trigonal PbGaSbO₆ (P-31c, No. 163)
functional: r2SCAN
volume: 12 Å³/atom

Ba2PtAu (P21/m)
functional: r2SCAN
resistivity times mean free path along worst axis: 26.3 ×10⁻¹⁶ Ω m²